Relaxed structures from a DFT study of Si on C's site near the interface of SiO2 on 4H-SiC(1-100)

They can include metastable forms and reference structures, such as a clean host or a free molecule. Learned potentials proposed many of the starting structures, and made any amorphous part.

A periodic cell (C80H4O69Si112), relaxed in r2SCAN:
265
Lattice="12.3112 0 0 0 10.0772 0 -0.1149 0.7693 25.09" pbc="T T T"
Si 7.586 5.268 0.099
Si 4.546 5.279 0.163
C 1.545 7.165 0.235
C 4.658 7.197 0.16
C 7.754 7.163 0.208
H 3.08 10.027 0.176
Si 1.496 5.278 0.31
Si 10.778 5.202 0.352
C 10.789 7.086 0.368
C 9.902 2.01 0.723
Si 0.037 2.618 1.12
Si 6.068 2.718 1.143
Si 3.055 2.784 1.116
C 6.105 4.578 1.06
C 9.137 4.748 1.069
Si 3.098 7.755 1.128
Si 6.191 7.794 1.081
C -0.001 4.517 1.165
C 3.057 4.674 1.18
Si 9.234 7.714 1.244
Si 0.024 7.754 1.174
C 0.001 9.609 1.202
C 3.096 9.625 1.2
C 6.218 9.684 1.198
C 9.243 9.578 1.331
Si 1.548 0.19 2.047
Si 4.624 0.211 2.035
C 10.804 1.96 1.965
C 1.582 2.082 2.026
C 4.572 2.111 2.023
Si 7.701 0.124 2.142
Si 10.818 0.101 2.154
O 7.373 1.954 2.25
Si 3.055 5.243 2.944
Si 6.116 5.215 2.871
Si 9.192 5.177 2.865
Si 12.291 5.177 2.934
C -0.007 7.079 2.936
C 3.076 7.13 2.919
C 6.165 7.113 2.868
C 9.217 7.069 2.99
Si 10.708 2.682 3.715
Si 1.518 2.694 3.8
Si 4.564 2.71 3.814
C 7.646 4.537 3.758
C 1.522 4.583 3.836
C 4.594 4.596 3.808
C 10.73 4.563 3.788
Si 1.527 7.732 3.82
Si 4.615 7.743 3.792
Si 7.683 7.712 3.824
Si 10.765 7.69 3.85
C 1.526 9.622 3.826
C 4.611 9.634 3.812
Si 7.621 2.677 3.859
C 7.675 9.619 3.882
C 10.776 9.569 3.901
Si 9.231 0.149 4.738
Si -0.007 0.166 4.729
Si 3.059 0.173 4.707
Si 6.124 0.171 4.733
C 9.183 2.047 4.654
C 3.043 2.07 4.705
C 6.102 2.066 4.709
C 12.258 2.064 4.653
Si 1.51 5.211 5.608
Si 4.59 5.218 5.585
Si 7.664 5.194 5.569
Si 10.741 5.192 5.575
C 1.52 7.106 5.606
C 4.604 7.113 5.578
C 7.67 7.09 5.592
C 10.758 7.08 5.619
Si 12.267 2.689 6.445
Si 3.04 2.693 6.472
Si 6.12 2.692 6.474
Si 9.206 2.685 6.462
C 3.055 4.584 6.494
C 6.124 4.577 6.461
C 9.205 4.569 6.465
C 12.271 4.575 6.484
Si -0.023 7.723 6.503
Si 3.062 7.729 6.485
Si 6.137 7.725 6.48
Si 9.217 7.717 6.489
C -0.017 9.614 6.504
C 3.055 9.618 6.484
C 6.135 9.614 6.494
C 9.219 9.61 6.506
C 1.487 2.066 7.342
C 4.585 2.064 7.333
C 7.668 2.063 7.345
C 10.745 2.069 7.369
Si 1.512 10.249 7.378
Si 4.591 10.245 7.364
Si 7.678 10.245 7.375
Si 10.758 10.247 7.392
Si 6.125 5.213 8.234
C 6.146 7.103 8.249
Si 3.054 5.212 8.281
Si 9.209 5.21 8.253
Si 12.262 5.21 8.271
C -0.034 7.104 8.288
C 3.064 7.106 8.272
C 9.212 7.104 8.267
Si 1.482 2.687 9.117
Si 4.592 2.694 9.084
Si 7.667 2.695 9.118
C 1.488 4.577 9.146
C 7.658 4.582 9.093
Si 4.623 7.721 9.147
C 4.598 9.604 9.128
C 7.683 9.621 9.147
Si 10.749 2.7 9.17
C 4.609 4.583 9.167
C 10.727 4.591 9.2
Si 1.515 7.732 9.155
Si 7.678 7.735 9.155
Si 10.733 7.734 9.183
C 1.505 9.619 9.158
C 10.758 9.625 9.173
C 3.048 2.038 9.909
C 6.112 2.061 9.958
C 9.198 2.068 10.015
Si 3.061 10.218 10.012
Si 6.13 10.253 9.998
Si 9.219 10.262 10.047
C -0.019 2.088 10.098
Si -0.024 10.261 10.081
Si 7.647 5.226 10.843
Si 1.481 5.228 10.915
C 1.518 7.118 10.933
C 4.664 7.106 10.934
C 7.681 7.124 10.941
Si 4.647 5.213 10.983
Si 10.718 5.249 11.012
C 10.711 7.142 10.994
Si 3.034 2.694 11.607
Si 6.068 2.671 11.712
C 3.031 4.582 11.742
Si 9.21 2.68 11.789
C 9.121 4.555 11.769
Si 3.108 7.691 11.778
Si -0.031 7.757 11.81
Si 6.174 7.795 11.836
C 3.074 9.562 11.795
C 6.138 9.669 11.765
C 9.221 9.687 11.838
Si -0.018 2.75 11.92
C 6.207 4.543 11.857
C -0.049 4.644 11.926
Si 9.175 7.809 11.882
C -0.023 9.62 11.877
C 1.609 2.045 12.641
C 4.514 2.084 12.587
C 7.605 2.113 12.628
C 10.734 2.084 12.71
Si 1.563 10.219 12.678
Si 4.59 10.271 12.655
Si 7.649 10.326 12.672
Si 10.761 10.289 12.79
O 8.7 4.942 13.142
O 3.276 6.92 13.233
O 12.239 7.102 13.314
Si 7.157 4.447 13.525
Si 2.983 5.329 13.451
O 6.381 7.495 13.467
O 8.97 7.562 13.517
Si 0.072 5.503 13.618
H 10.665 2.476 13.735
O 2.122 2.515 13.943
O 7.312 2.833 13.883
Si 3.766 2.772 14.121
H 4.624 9.819 14.061
O 1.555 5.237 14.194
O 1.702 9.719 14.208
O 7.609 9.725 14.189
O 4.004 4.4 14.319
Si 7.652 8.096 14.344
O 10.822 9.84 14.365
O 11.367 5.099 14.804
O 6.655 5.126 14.868
O 4.205 2.089 15.491
O 2.783 7.767 15.729
Si 1.747 9.021 15.658
O 7.636 7.84 15.94
Si 11.179 9.439 15.9
O 0.226 8.546 15.975
Si 11.309 4.713 16.377
Si 6.102 5.191 16.385
O 5.066 6.441 16.435
O 10.986 3.129 16.475
O 9.942 8.704 16.599
O 2.272 10.143 16.716
O 11.498 0.65 16.805
Si 3.977 7.555 16.819
Si 4.185 2.868 16.915
O 5.471 3.818 16.962
O 2.933 3.881 17.07
O 0.43 4.961 17.135
O 10.103 5.5 17.092
O 4.607 9.058 17.089
Si 8.492 8.402 17.243
O 7.403 5.313 17.287
Si 11.672 2.067 17.487
O 0.913 2.455 17.721
Si 3.567 10.187 17.703
Si 1.517 3.957 17.83
O 4.157 1.605 17.936
O 7.779 9.709 17.947
Si 8.782 5.592 18.03
O 3.231 7.128 18.198
O 8.661 7.202 18.352
O 11.009 2.18 18.948
O 8.884 4.444 19.186
O 3.125 9.632 19.161
O 1.808 4.369 19.364
Si 3.304 8.057 19.528
Si 8.017 10.286 19.486
O 9.585 9.846 19.619
O 7.893 1.867 19.787
O 4.8 7.859 20.088
Si 8.543 3.333 20.352
O 11.68 8.208 20.402
O 6.983 9.419 20.443
O 2.071 7.638 20.454
Si 11.257 2.215 20.552
Si 10.649 9.431 20.765
Si 1.207 4.371 20.865
O 0.197 3.12 21.012
Si 6.108 8.132 20.989
O 11.508 0.698 21.074
O 9.894 2.872 21.124
O 0.387 5.767 21.057
O 6.972 6.759 21.055
Si 0.608 7.374 21.082
O 7.748 4.266 21.465
O 2.446 4.162 21.927
O 9.627 9.039 21.943
Si 7.703 5.771 22.13
O 9.146 6.508 22.445
O 5.51 8.303 22.477
O 0.687 7.891 22.597
Si 9.325 7.998 23.106
O 3.021 9.013 23.142
Si 2.753 4.506 23.48
O 6.988 5.826 23.599
Si 4.571 8.927 23.607
O 4.085 5.443 23.744
Si 1.485 8.789 23.652
O 0.847 10.293 23.685
O 5.192 10.457 23.722
O 10.571 0.842 23.936
O 1.455 5.391 23.907
O 7.978 8.454 23.947
H 10.728 5.558 24.022
O 10.635 8.179 24.046
O 7.867 1.182 24.067
Si 12.071 1.024 24.571
Si 6.318 1.137 24.601
O 2.921 3.263 24.558
O 0.088 2.623 24.739
O 5.958 2.723 24.805
Si 9.305 1.28 24.884
Si 8.877 4.002 25.047

A periodic cell (C159H8O138Si225, charge +4), relaxed in HSE06:
530
Lattice="12.3112 10.0772 0 -12.3112 10.0772 0 -0.1149 0.7693 25.09" pbc="T T T"
Si -4.683 5.165 0.199
Si 4.482 5.329 0.162
C -4.54 7.083 0.215
C 7.773 7.082 0.216
C -7.697 7.21 0.17
C 1.49 7.201 0.242
C 4.609 7.213 0.153
H -9.276 10.032 0.185
H 3.044 10.044 0.181
Si -4.672 15.271 0.231
Si 4.532 15.36 0.19
Si 1.467 5.311 0.318
Si 1.488 15.38 0.332
C 1.492 17.266 0.254
Si -1.562 5.149 0.361
C -1.56 7.049 0.377
Si -1.555 15.244 0.42
C -1.569 17.129 0.411
Si -6.486 12.888 0.989
C -6.242 14.682 1.047
Si 2.968 2.811 1.121
C -3.154 4.552 1.143
Si -9.254 7.765 1.149
Si -6.138 7.751 1.075
Si 3.054 7.781 1.141
Si 6.165 7.79 1.067
Si 6.102 12.772 1.149
Si 3.039 12.869 1.134
C 6.078 14.662 1.061
Si -3.124 2.704 1.243
Si -0.026 2.655 1.169
C -0.009 4.544 1.18
C 3.029 4.695 1.188
Si -3.088 7.71 1.236
Si -0.023 7.763 1.201
Si 9.219 7.784 1.231
C -9.263 9.636 1.208
C -3.101 9.641 1.228
C -0.075 9.648 1.207
C 3.049 9.643 1.203
C -6.126 9.7 1.189
C 6.173 9.663 1.168
C 9.198 9.666 1.198
Si 0.004 12.744 1.181
C -3.178 14.61 1.178
C -0.008 14.62 1.199
C 3.038 14.763 1.196
Si -0.017 17.849 1.216
C -0.07 19.723 1.21
Si -3.097 12.787 1.347
C 1.524 2.092 2.043
Si -7.733 10.273 2.047
Si 4.599 10.29 2.035
C -7.777 12.178 2.008
C 1.534 12.171 2.041
C 4.556 12.186 2.012
C -1.565 2.088 2.083
Si -4.62 10.105 2.146
Si -10.812 10.273 2.061
Si -1.556 10.254 2.143
Si 1.513 10.279 2.06
Si 7.668 10.278 2.106
Si 10.73 10.272 2.116
C -1.555 12.148 2.108
C 7.636 12.171 2.078
Si -6.196 5.213 2.888
Si -3.123 5.201 2.937
Si 6.103 5.232 2.903
C -6.154 7.125 2.865
C 3.059 7.147 2.92
C 6.157 7.117 2.854
C 3.06 17.221 2.929
Si -0.026 5.204 2.96
Si 3.039 5.266 2.961
C -3.093 7.102 2.976
C -0.018 7.106 2.951
Si -3.114 15.316 2.96
Si -0.012 15.291 2.979
Si 3.053 15.332 2.964
C -3.098 17.194 2.965
C -0.017 17.185 2.962
Si -1.564 2.706 3.849
Si 1.514 2.715 3.831
C -4.663 4.598 3.81
C -1.575 4.593 3.825
C 1.516 4.602 3.845
C 4.587 4.606 3.804
Si -7.707 7.749 3.8
Si -4.639 7.701 3.839
Si 7.667 7.748 3.827
Si 1.52 7.752 3.839
Si 4.605 7.762 3.794
C -10.804 9.641 3.831
C -7.71 9.647 3.811
C 1.508 9.639 3.827
C 4.603 9.645 3.808
Si -7.742 12.806 3.813
Si 1.529 12.79 3.832
Si 4.58 12.791 3.809
Si 7.656 12.785 3.842
C -4.662 14.661 3.785
C -1.574 14.672 3.83
C 4.592 14.683 3.812
Si 1.522 17.83 3.846
Si -1.548 7.722 3.862
C -4.629 9.627 3.886
C -1.561 9.616 3.875
C 7.672 9.629 3.853
C 10.742 9.628 3.864
Si -4.61 12.799 3.882
Si -1.535 12.792 3.873
C 1.521 14.677 3.853
Si -1.552 17.822 3.859
C -6.174 12.151 4.638
Si -0.026 0.189 4.737
C -0.022 2.085 4.714
Si -9.264 10.264 4.714
Si -6.193 10.256 4.728
Si -0.011 10.262 4.745
Si 3.058 10.266 4.71
Si 6.129 10.27 4.719
Si 9.208 10.264 4.746
C -3.086 12.148 4.717
C -9.255 12.162 4.694
C -0.012 12.16 4.721
C 3.054 12.161 4.703
C 6.117 12.161 4.694
C 9.205 12.16 4.72
Si -3.077 10.25 4.768
Si -4.648 5.221 5.601
Si -1.569 5.223 5.61
Si 1.507 5.231 5.627
Si 4.587 5.235 5.595
C -7.708 7.128 5.576
C -4.639 7.12 5.604
C -1.557 7.114 5.621
C 1.517 7.124 5.61
C 4.602 7.126 5.57
C 7.671 7.114 5.587
Si -4.648 15.305 5.609
Si -1.563 15.311 5.618
Si 1.515 15.308 5.633
Si 4.594 15.305 5.595
C -1.56 17.196 5.618
C 1.517 17.201 5.616
Si -0.032 2.709 6.492
C -3.102 4.596 6.485
C -0.038 4.598 6.5
C 3.056 4.598 6.492
Si -6.177 7.743 6.486
Si -3.094 7.739 6.507
Si -0.023 7.742 6.516
Si 3.062 7.746 6.49
Si 6.135 7.748 6.48
C -9.26 9.633 6.48
C -6.175 9.635 6.482
C -3.09 9.63 6.515
C -0.023 9.631 6.505
C 3.052 9.633 6.479
C 6.136 9.633 6.48
C 9.215 9.633 6.505
Si -9.266 12.787 6.476
Si -6.172 12.787 6.461
Si -3.093 12.789 6.516
Si -0.023 12.788 6.5
Si 3.05 12.785 6.48
Si 6.128 12.782 6.467
Si 9.212 12.783 6.5
C -6.188 14.667 6.456
C -3.102 14.672 6.48
C -0.037 14.676 6.503
C 3.058 14.675 6.498
C 6.123 14.671 6.468
Si -3.099 17.825 6.5
Si -0.025 17.824 6.516
Si 3.062 17.82 6.494
C -0.026 19.71 6.501
C -7.711 12.155 7.305
C -4.642 12.157 7.343
C 4.593 12.155 7.326
C -1.557 2.089 7.394
C 1.504 2.081 7.352
Si -10.802 10.264 7.382
Si -7.721 10.259 7.361
Si -4.635 10.262 7.381
Si -1.549 10.265 7.41
Si 1.516 10.264 7.385
Si 4.594 10.261 7.36
Si 7.674 10.266 7.377
Si 10.754 10.268 7.403
C -1.554 12.165 7.393
C 1.504 12.158 7.359
C 7.667 12.158 7.352
C -6.165 7.118 8.244
C 6.147 7.116 8.239
Si -6.188 15.304 8.238
Si 6.125 15.302 8.241
Si -3.099 5.227 8.27
Si -0.047 5.226 8.289
Si 3.055 5.225 8.286
C -3.096 7.121 8.27
C -0.033 7.119 8.29
C 3.065 7.118 8.267
Si -3.099 15.31 8.271
Si -0.045 15.307 8.292
Si 3.058 15.301 8.289
C -3.098 17.199 8.266
C -0.035 17.197 8.29
C 3.065 17.196 8.27
Si 1.49 2.699 9.127
C -4.652 4.596 9.094
C 1.493 4.588 9.145
Si -7.688 7.732 9.145
Si 4.624 7.733 9.143
C -7.712 9.616 9.117
C -4.627 9.634 9.14
C 4.599 9.615 9.118
C 7.684 9.634 9.141
Si -7.712 12.783 9.073
Si -4.645 12.787 9.124
Si 1.492 12.776 9.131
Si 4.597 12.783 9.082
Si 7.667 12.786 9.124
C -4.653 14.672 9.088
C 1.493 14.666 9.148
Si -1.556 2.714 9.188
C -1.581 4.606 9.21
C 4.611 4.593 9.158
Si -4.633 7.747 9.153
Si -1.575 7.747 9.189
Si 1.518 7.743 9.157
Si 7.677 7.751 9.152
C -10.807 9.631 9.153
C -1.55 9.638 9.176
C 1.506 9.63 9.155
C 10.759 9.639 9.174
Si -1.555 12.793 9.191
C -1.582 14.683 9.208
C 4.611 14.672 9.166
Si -1.579 17.829 9.187
Si 1.516 17.822 9.157
C -9.252 12.123 9.897
C -6.198 12.146 9.945
C 3.056 12.123 9.906
Si -9.248 10.226 10.008
Si 3.065 10.227 10.01
Si -6.18 10.263 9.991
Si -3.091 10.275 10.045
Si 6.131 10.266 9.991
Si 9.219 10.276 10.045
C 6.112 12.147 9.951
C -3.113 12.157 10.011
C 9.199 12.158 10.015
C -0.01 2.099 10.1
Si -0.018 10.271 10.086
C -0.011 12.175 10.102
Si -0.02 20.35 10.085
Si -4.661 5.234 10.843
Si -4.662 15.313 10.838
Si 1.484 5.234 10.916
C -7.645 7.113 10.924
C -4.628 7.134 10.927
C 1.521 7.125 10.928
C 4.668 7.112 10.921
C 7.682 7.134 10.929
Si 1.485 15.314 10.916
C 1.52 17.204 10.928
Si 4.649 5.219 10.975
Si -1.593 5.257 11.021
C -1.597 7.151 10.988
Si -1.594 15.337 11.018
Si 4.65 15.297 10.98
C -1.601 17.229 10.988
Si -9.272 12.775 11.598
Si 3.039 12.777 11.604
C 3.037 4.585 11.732
Si -6.243 12.749 11.702
Si 6.07 12.754 11.705
C 3.035 14.664 11.737
C -3.191 4.566 11.78
Si 3.114 7.694 11.77
Si -6.136 7.803 11.818
Si -0.027 7.761 11.806
Si 6.175 7.806 11.821
C -9.234 9.567 11.786
C 3.078 9.567 11.788
C -6.17 9.677 11.751
C -3.088 9.697 11.829
C 6.14 9.679 11.752
C 9.223 9.697 11.831
Si -3.102 12.763 11.785
Si 9.211 12.765 11.789
C -6.103 14.623 11.839
C -3.191 14.641 11.775
C 6.208 14.626 11.847
Si -0.029 17.844 11.801
Si 3.112 17.772 11.771
Si -0.01 2.753 11.919
C -0.043 4.649 11.921
Si -3.134 7.819 11.862
C -0.016 9.626 11.878
Si -0.01 12.831 11.92
C -0.045 14.727 11.919
Si -3.137 17.9 11.868
C -0.017 19.705 11.877
C 1.617 2.05 12.64
Si -7.717 10.278 12.641
Si 4.595 10.28 12.643
C 1.616 12.13 12.645
C -7.794 12.167 12.576
C -4.706 12.196 12.625
C 4.517 12.169 12.579
C 7.605 12.2 12.626
C -1.573 2.09 12.704
Si -10.739 10.223 12.683
Si 1.573 10.226 12.678
Si -4.662 10.33 12.663
Si 7.65 10.336 12.66
C -1.574 12.165 12.702
Si -1.548 10.295 12.778
Si 10.763 10.297 12.784
O -3.618 4.941 13.133
O -3.618 15.019 13.127
O 3.288 6.918 13.218
O 3.28 16.997 13.221
O -0.072 7.104 13.305
O -0.073 17.184 13.301
Si 2.989 5.33 13.438
O -5.93 7.493 13.441
O 6.381 7.503 13.448
Si 2.986 15.409 13.443
O -3.337 7.562 13.489
Si -5.159 14.519 13.497
Si 7.154 14.519 13.511
O -3.345 17.644 13.497
Si 0.084 5.508 13.609
Si 0.085 15.592 13.597
H -1.64 2.479 13.729
H -1.647 12.555 13.726
O 2.124 2.528 13.918
O 2.122 12.6 13.927
O -4.997 12.911 13.861
O 7.313 12.908 13.864
H -7.675 9.826 14.046
H 4.635 9.828 14.047
Si -8.55 12.852 14.108
Si 3.763 12.852 14.112
O 1.565 5.247 14.181
O -10.581 9.716 14.213
O -4.702 9.714 14.175
O 1.725 9.729 14.212
O 7.606 9.73 14.174
O 1.558 15.323 14.184
O 4.001 4.398 14.314
Si -4.658 8.086 14.304
Si 7.65 8.106 14.313
O 3.993 14.475 14.321
O -1.492 9.843 14.358
O 10.821 9.839 14.358
O -5.683 5.111 14.848
O -0.921 5.099 14.802
O -5.685 15.192 14.833
O -0.928 15.188 14.795
O 4.197 12.15 15.475
O -8.123 12.153 15.476
Si 1.764 9.012 15.65
O 2.786 7.749 15.728
O 2.788 17.817 15.745
Si 1.758 19.077 15.655
O -4.659 7.79 15.896
O 7.644 7.837 15.913
Si -1.131 9.403 15.871
Si -1.121 19.503 15.881
O 0.239 8.547 15.961
O 0.232 18.604 15.952
Si -0.965 14.773 16.343
Si -6.238 15.223 16.339
O -1.272 3.092 16.434
Si -0.967 4.678 16.359
O 5.058 6.398 16.448
O -1.304 13.187 16.425
Si 6.1 15.232 16.367
O -7.235 6.41 16.457
O -2.351 8.653 16.587
O -2.361 18.776 16.599
O -10.031 10.093 16.746
O 2.287 10.105 16.742
Si -8.326 7.522 16.825
Si 3.972 7.52 16.812
O -0.849 10.688 16.814
O 11.522 10.693 16.805
Si -8.121 12.902 16.906
Si 4.204 12.896 16.906
O -6.827 13.849 16.953
O 5.466 13.869 16.96
O 2.958 3.849 17.101
O 0.453 4.928 17.137
O -2.182 5.428 17.097
O -7.689 9.017 17.103
O 4.622 9.007 17.093
O 2.928 13.876 17.096
O 0.445 14.991 17.138
O -2.174 15.516 17.111
O -4.892 5.251 17.247
Si -3.799 8.298 17.191
Si 8.49 8.4 17.205
O -4.907 15.334 17.221
Si -0.648 12.116 17.422
Si -0.608 2.038 17.46
O 0.936 2.427 17.732
Si -8.728 10.143 17.713
Si 3.597 10.142 17.704
Si 1.534 3.928 17.833
O 0.871 12.499 17.797
Si 1.524 13.992 17.837
O -4.528 9.593 17.932
O -8.126 11.637 17.925
O 4.195 11.632 17.924
Si -3.544 15.673 17.921
Si -3.519 5.505 17.997
O 7.761 9.663 17.96
O 3.233 7.097 18.2
O 3.256 17.171 18.217
O -3.639 7.121 18.322
O -3.664 17.246 18.307
O -1.29 2.156 18.917
O -1.375 12.253 18.901
O -3.507 14.489 19.134
O -3.446 4.357 19.156
O -9.13 9.59 19.189
O 3.182 9.593 19.178
O 1.815 4.347 19.372
O 1.799 14.415 19.376
Si -8.994 8.013 19.544
Si 3.31 8.014 19.526
Si -4.31 10.096 19.458
Si 8.004 10.217 19.494
O -2.731 9.789 19.64
O 9.565 9.776 19.635
O -4.409 11.839 19.741
O 7.874 11.86 19.806
O 4.79 7.754 20.131
Si -3.753 13.265 20.099
O -7.531 7.765 20.182
Si 8.553 13.327 20.322
O -0.628 8.132 20.353
Si -0.896 12.168 20.42
O -0.645 18.233 20.377
Si -1.032 2.181 20.51
O 2.076 7.621 20.465
O -5.318 9.301 20.462
O 7.004 9.293 20.464
O 2.062 17.673 20.455
Si -1.647 9.327 20.74
Si -1.637 19.483 20.737
Si 1.21 4.337 20.861
Si 1.229 14.455 20.87
O 0.199 3.091 21.009
Si 6.06 8.09 21.038
O -0.76 10.695 21.001
O 11.546 10.737 21.019
O 0.169 13.191 21.007
O -2.408 2.793 21.094
O 0.404 5.735 21.084
Si 0.619 7.334 21.076
Si -6.235 8.051 21.077
O -2.376 12.871 21.051
O 0.362 15.816 21.079
Si 0.602 17.438 21.076
O 6.881 6.638 21.22
O -5.394 6.681 21.265
O 7.793 14.267 21.451
O -4.104 14.266 21.613
O 2.441 4.147 21.945
O -2.62 9.01 21.976
O 9.698 9.044 21.979
O 2.417 14.229 21.962
Si -4.513 5.65 22.171
Si -4.514 15.899 22.223
O -3.05 16.588 22.346
O -3.084 6.46 22.362
O 5.471 8.323 22.519
O -6.811 8.394 22.542
Si -2.548 13.868 22.491
O 0.619 7.923 22.571
O 0.628 17.975 22.587
Si -2.939 7.907 23.09
O -9.377 8.979 23.138
O 2.926 9.012 23.138
Si -2.901 18.066 23.11
Si 2.732 4.521 23.483
Si 2.738 14.598 23.511
Si 1.394 8.813 23.65
Si -7.845 8.937 23.628
Si 4.47 8.952 23.608
O -4.991 5.486 23.725
O -11.546 10.307 23.702
O 0.717 10.319 23.684
O 4.993 10.496 23.732
O -4.944 15.541 23.735
Si 1.402 18.877 23.659
O 4.099 5.421 23.76
O -7.354 10.514 23.781
O 4.079 15.519 23.767
O 1.465 5.44 23.912
O 8 8.214 23.917
O -4.302 8.272 23.944
O -4.666 10.984 23.87
O 7.66 10.975 23.883
O 10.497 10.953 23.92
O -1.86 11.068 23.921
O 1.442 15.496 23.927
H -1.627 5.527 24.033
O -1.672 8.166 24.076
H -1.652 15.622 24.09
O -1.641 18.205 24.098
Si -0.324 1.045 24.583
O 2.875 3.281 24.572
Si -0.335 11.135 24.598
Si -6.136 11.18 24.574
Si 6.184 11.205 24.565
Si 9.077 11.304 24.623
O 2.855 13.35 24.577
Si -3.278 11.248 24.684
O -6.299 12.822 24.741
O -0.082 2.66 24.784
O -0.123 12.761 24.781
O 5.965 12.808 24.759
O 9.085 12.92 24.83
O -3.418 12.878 24.965
